{"compound": "Sn3Ge5C2", "space_group": "Imm2", "method": "r²SCAN", "enthalpy of formation [eV atom⁻¹]": 0.6}
{"compound": "AlTiTaO6", "space_group": "P4_2nm, tetragonal", "system": "(100) slab, 6.9 Å film", "method": "HSE06", "calculated smallest direct gap [eV]": 4.257}
{"compound": "BaAgAl2", "space_group": "C2/m, monoclinic", "method": "r²SCAN", "electronic density of states near the Fermi level (within about 0.4 eV) [states/eV per atom]": 0.648}
{"compound": "double perovskite Ca3TeO6", "system": "H at the O position (HO) (site 2 of 3), 1 in 24", "method": "r2SCAN+D4", "total spin moment per cell [μB]": 1, "maximum local spin moment [μB]": 0.141}
{"compound": "Ge6SnSe8", "system": "sheet", "method": "r²SCAN", "ionization energy [eV]": 5.6}
{"compound": "Ni8CuAu", "space_group": "C2/m, monoclinic", "method": "GGA-PBEsol", "remark": "doubtful: it relaxed to a cell whose proportions differ from the given one's by over 8%", "magnetic moment [μB per atom]": 0.4}
{"compound": "In5P2As3", "space_group": "I-4m2, tetragonal", "method": "GGA-PBEsol", "isotropic shear modulus μ (Hill approximation) [GPa]": 28.41, "Young's modulus (Voigt–Reuss–Hill average) [GPa]": 73.56, "stiffness matrix element C11 [GPa]": 103.8, "stiffness matrix element C12 [GPa]": 28.24, "stiffness matrix element C13 [GPa]": 47.22, "stiffness matrix element C33 [GPa]": 83.92}
{"compound": "BaMgCu2Si2", "space_group": "P-3m1", "method": "HSE06", "stiffness matrix element C33 [GPa]": 117.2, "stiffness matrix element C44 [GPa]": 37.13, "Poisson's ratio ν_H in the Hill approximation": 0.228}
{"compound": "Al2V2O7", "space_group": "C2/c, monoclinic", "method": "GGA-PBEsol", "bulk modulus B_0 [GPa]": 130}
{"compound": "Ta4W3Mo", "space_group": "Pmmm, orthorhombic", "system": "neutral Ta vacancy (VTa) (next to 8 W), 32-atom cell", "method": "GGA-PBEsol", "remark": "doubtful: the average over energy may be far from the value at the Fermi level itself, and can even change the other way", "electronic density of states near the Fermi level (within about 0.4 eV) [states/eV per atom]": 0.797}
{"compound": "Cu2Al2SeTe3", "space_group": "Cm, monoclinic", "method": "sX-LDA", "calculated band gap [eV]": 1.0}
{"compound": "Fe2Co", "space_group": "P-3m1", "system": "(11-20) surface, 7.9 Å film", "method": "HSE06", "magnetic moment [μB per atom]": 2.6}
{"compound": "HfTiNbSn", "space_group": "P4mm, tetragonal", "system": "(110) slab, 4.9 Å film", "method": "HSE06", "calculated band gap [eV]": 0.0}
{"compound": "ZrSn3Te7S", "space_group": "Pm, monoclinic", "method": "HSE06+D3(BJ)", "electronic density of states near the Fermi level (within about 0.4 eV) [states/eV per atom]": 0.391}
{"compound": "Mg2Ga2S2Se3", "space_group": "P-3m1, trigonal", "method": "HSE06+D3", "electron effective mass m* [m_e]": 0.17}
{"compound": "YRh2Sn", "space_group": "I4/mmm, tetragonal", "system": "(100) slab, 8.9 Å film", "method": "MACE-MPA-0 (machine-learned potential)", "remark": "doubtful", "γ_surf [J/m²]": 1.0}
{"compound": "Hf2ZrSiC4", "space_group": "P3m1, trigonal", "system": "neutral antisite Hf on the Zr sublattice (HfZr), 32-atom cell, from the pure elements", "method": "HSE06", "defect formation enthalpy ΔH_f [eV]": -0.1}
{"compound": "Cd3HgSe4", "space_group": "Pmc21", "method": "r²SCAN", "enthalpy of formation [eV atom⁻¹]": -0.6}
{"compound": "VMo", "space_group": "Pmmn, orthorhombic", "method": "LDA", "calculated band gap [eV]": 0.0}
{"compound": "Nb2W6Mo3", "space_group": "C2/m", "system": "(110) surface, 13.2 Å film", "method": "GGA-PBEsol", "γ_surf [J/m²]": 3.4}
{"compound": "BeAg2SnS4", "space_group": "I-4, tetragonal", "system": "(100) slab, 8.4 Å film", "method": "r²SCAN", "electron affinity (EA) [eV]": 3.8}
{"compound": "Li2YLuS4", "space_group": "I-4m2, tetragonal", "method": "optB88-vdW", "calculated band gap [eV]": 1.9}
{"compound": "L12 TiIr3", "space_group": "Pm-3m, cubic", "system": "Mo at the Ti position (MoTi), 1 in 8", "method": "HSE06", "remark": "doubtful: it includes the strain energy of another functional's geometry", "ΔE_sub [eV]": 1.3}
{"compound": "ZrBr2", "space_group": "R-3, rhombohedral", "system": "(10-11) slab, 14.5 Å film", "method": "GGA-PBEsol", "ionization energy [eV]": 4.6}